First-principles data

orthorhombic Ti₂SiAs (space group Cmcm) was studied in r²SCAN, where its formation energy per atom equals -0.88 eV atom⁻¹.
CaCrO3 (space group Pnma) was studied in r²SCAN, where its formation energy per atom equals -2.68 eV atom⁻¹.
monoclinic Ti₂O₃(SO₄) (space group C2/c) was studied in r2SCAN+rVV10, where its formation energy per atom equals -2.59 eV atom⁻¹.
Within r²SCAN, Fe2Se3 (space group P-3m1) is found to have a formation energy per atom of -0.31 eV atom⁻¹.
Within r2SCAN+rVV10, trigonal ordered AlGe₀.₅Si₀.₅Te₃ (space group P31m) is found to have a formation energy per atom of -0.31 eV atom⁻¹.
triclinic GaTi₃O₆ (space group P1) was studied in r2SCAN+U, where its formation energy per atom equals -2.91 eV atom⁻¹.
Within r2SCAN+U, monoclinic ZnCo₂HfO₆ (space group C2) is found to have a formation energy per atom of -2.07 eV atom⁻¹.
MgZrWN4 (space group P-1) (no spin) was studied in r²SCAN, where its formation energy per atom equals -1.03 eV atom⁻¹.
monoclinic Mg₃SiPN₅ (space group P2₁) was studied in r2SCAN+rVV10, where its formation energy per atom equals -1.24 eV atom⁻¹.
Within r2SCAN+rVV10, monoclinic Ti₂MoAs₅ (space group Cm) is found to have a formation energy per atom of -0.63 eV atom⁻¹.
HfCoSn (space group P-62m) was studied in r²SCAN, where its formation energy per atom equals -0.38 eV atom⁻¹.
Within r²SCAN, orthorhombic Sr₂FeAuS₄ (space group Cmcm) is found to have a formation energy per atom of -1.33 eV atom⁻¹.
orthorhombic CaFeMoO₄ (space group Pmc2₁) was studied in r2SCAN+U, where its formation energy per atom equals -2.28 eV atom⁻¹.
SrRu2SiBi2 (space group R-3m) was studied in r²SCAN, where its formation energy per atom equals -0.18 eV atom⁻¹.
Mn₃SnN antiperovskite was studied in r²SCAN, where its formation energy per atom equals -0.33 eV atom⁻¹.
monoclinic Cu₂TaO₃ (space group P2) was studied in r²SCAN, where its formation energy per atom equals -1.89 eV atom⁻¹.